## TiPd4Pt in C2/m
DFT (r2SCAN) results
reflectivity (450 nm): 67 %
reflectivity (550 nm): 64 %
reflectivity (633 nm): 66 %
reflectivity (650 nm): 66 %

## Cu3Al in I4/mmm
DFT (r2SCAN) results
reflectivity (450 nm): 51 %
reflectivity (550 nm): 36 %
reflectivity (633 nm): 87 %
reflectivity (650 nm): 89 %

## Sc4Co2CuGa in R-3m
DFT (r2SCAN) results
reflectivity (450 nm): 41 %
reflectivity (550 nm): 46 %
reflectivity (633 nm): 48 %
reflectivity (650 nm): 47 %

## RhPdPt6 in P4/mmm
DFT (r2SCAN) results
reflectivity (450 nm): 71 %
reflectivity (550 nm): 76 %
reflectivity (633 nm): 76 %
reflectivity (650 nm): 76 %

## Bi2Sn3Te6 in R3m
r²SCAN+rVV10 results
reflectivity (450 nm): 69 %
reflectivity (550 nm): 62 %
reflectivity (633 nm): 59 %
reflectivity (650 nm): 59 %

## Cr2RhB2 in Immm
DFT (r2SCAN) results
reflectivity (450 nm): 54 %
reflectivity (550 nm): 61 %
reflectivity (633 nm): 53 %
reflectivity (650 nm): 53 %

## Y2Zn5In in Cmcm
DFT (r2SCAN) results
reflectivity (450 nm): 47 %
reflectivity (550 nm): 51 %
reflectivity (633 nm): 56 %
reflectivity (650 nm): 58 %

## ordered Ba0.5Sr0.5CuP in P-3m1
DFT (r2SCAN) results
reflectivity (450 nm): 41 %
reflectivity (550 nm): 41 %
reflectivity (633 nm): 37 %
reflectivity (650 nm): 37 %

## PtAu4Zn5 in P4/mmm
DFT (r2SCAN) results
reflectivity (450 nm): 57 %
reflectivity (550 nm): 67 %
reflectivity (633 nm): 82 %
reflectivity (650 nm): 84 %

## YTi2Ir3 in P4/mmm
DFT (r2SCAN) results
reflectivity (450 nm): 49 %
reflectivity (550 nm): 55 %
reflectivity (633 nm): 58 %
reflectivity (650 nm): 58 %

## Y2Pd3PtIn2 in P3m1
DFT (r2SCAN) results
reflectivity (450 nm): 38 %
reflectivity (550 nm): 41 %
reflectivity (633 nm): 56 %
reflectivity (650 nm): 59 %

## La2Pt2Au3 in C2/m
DFT (r2SCAN) results
reflectivity (450 nm): 46 %
reflectivity (550 nm): 44 %
reflectivity (633 nm): 46 %
reflectivity (650 nm): 47 %

## Y3Al3Sn2 in Cmcm
DFT (r2SCAN) results
reflectivity (450 nm): 51 %
reflectivity (550 nm): 50 %
reflectivity (633 nm): 52 %
reflectivity (650 nm): 52 %

## Hf2PtP2 in P63/mmc
DFT (r2SCAN) results
reflectivity (450 nm): 49 %
reflectivity (550 nm): 50 %
reflectivity (633 nm): 52 %
reflectivity (650 nm): 52 %

## SrLaGa2 in P21/m
DFT (r2SCAN) results
reflectivity (450 nm): 54 %
reflectivity (550 nm): 50 %
reflectivity (633 nm): 45 %
reflectivity (650 nm): 45 %

## PdPtCuGe in F-43m
DFT (r2SCAN) results
reflectivity (450 nm): 35 %
reflectivity (550 nm): 48 %
reflectivity (633 nm): 59 %
reflectivity (650 nm): 60 %

## Nb5GaB2 in I4/mcm
DFT (r2SCAN) results
reflectivity (450 nm): 48 %
reflectivity (550 nm): 51 %
reflectivity (633 nm): 55 %
reflectivity (650 nm): 55 %

## HfMoCo4 in F-43m
DFT (r2SCAN) results
reflectivity (450 nm): 59 %
reflectivity (550 nm): 58 %
reflectivity (633 nm): 61 %
reflectivity (650 nm): 61 %

## NiCu3 in R-3m
DFT (r2SCAN) results
reflectivity (450 nm): 59 %
reflectivity (550 nm): 66 %
reflectivity (633 nm): 69 %
reflectivity (650 nm): 69 %

## Ta4Mo in I4/m
DFT (r2SCAN) results
reflectivity (450 nm): 48 %
reflectivity (550 nm): 50 %
reflectivity (633 nm): 51 %
reflectivity (650 nm): 52 %

## YNi2Al5 in Immm
DFT (r2SCAN) results
reflectivity (450 nm): 59 %
reflectivity (550 nm): 60 %
reflectivity (633 nm): 57 %
reflectivity (650 nm): 56 %

## VFe2Pd in P4/mmm
DFT (r2SCAN) results
reflectivity (450 nm): 68 %
reflectivity (550 nm): 61 %
reflectivity (633 nm): 60 %
reflectivity (650 nm): 60 %

## Y5ZnS4 in I4/m
DFT (r2SCAN) results
reflectivity (450 nm): 35 %
reflectivity (550 nm): 45 %
reflectivity (633 nm): 53 %
reflectivity (650 nm): 54 %

## Sc2RuCu in P4/mmm
DFT (r2SCAN) results
reflectivity (450 nm): 45 %
reflectivity (550 nm): 48 %
reflectivity (633 nm): 53 %
reflectivity (650 nm): 53 %